V2MoSe2Te4 (space group P3m1); HSE06 hybrid DFT; net magnetic moment: 0.2 μB per atom